DFT results

Within HSE06, Cs6Sn43H6 (R32) is found to have a theoretical minimum direct band gap of 0.61 eV.
Within HSE06, Sn2PtPdZr2 (P-4m2, no. 115) is found to have a theoretical minimum direct band gap of 0.93 eV.
Within HSE06, Pb2SnGeS4 (R3m) is found to have a theoretical minimum direct band gap of 0.67 eV.
Within HSE06, PdZn2O3 (P-4m2, no. 115) is found to have a theoretical minimum direct band gap of 1.84 eV.
Within HSE06, ZnSb2Te (R3m, no. 160) is found to have a theoretical minimum direct band gap of 0.49 eV, a mass per unit volume of 5.71 g/cm^3 and an energy relative to competing phases of 90 meV/atom.
ordered BeTe0.8Se0.2 (I-4, no. 82) was studied in HSE06, where its theoretical minimum direct band gap equals 3.27 eV.
BeSiS3 (Cmc21, no. 36) was studied in HSE06+D3, where its theoretical minimum direct band gap equals 2.61 eV, its mass per unit volume equals 2.56 g/cm^3 and its energy relative to competing phases equals 137 meV/atom.
palladium(IV) oxide (Pnnm, no. 58) was studied in HSE06, where its theoretical minimum direct band gap equals 1.87 eV.
InSiSe3 (R-3, no. 148) was studied in HSE06, where its theoretical minimum direct band gap equals 2.11 eV.
Within HSE06, VBaCsO4 (Pnma, no. 62) is found to have a theoretical minimum direct band gap of 5.65 eV and a theoretical SOC-corrected band gap of 5.65 eV.
ordered InAs0.5P0.5 (I-42d, no. 122) was studied in HSE06, where its theoretical minimum direct band gap equals 0.84 eV, its mass per unit volume equals 5.15 g/cm^3 and its energy relative to competing phases equals 4 meV/atom.
Si7C9 (P3m1, no. 156) was studied in HSE06, where its theoretical minimum direct band gap equals 2.74 eV.
TaAg3Se4 (P-43m, no. 215) was studied in r2SCANh, where its theoretical minimum direct band gap equals 2.92 eV, its mass per unit volume equals 5.59 g/cm^3 and its energy relative to competing phases equals -48 meV/atom.
Within HSE06, MgSn3Te4 (R3m) is found to have a theoretical minimum direct band gap of 1.12 eV.
PdNiO3 (P21/c, no. 14) was studied in r2SCAN+U, where its theoretical minimum direct band gap equals 1.37 eV.
Rb2SnBr2F2 (Pnma) was studied in r2SCAN+rVV10, where its theoretical minimum direct band gap equals 4.26 eV.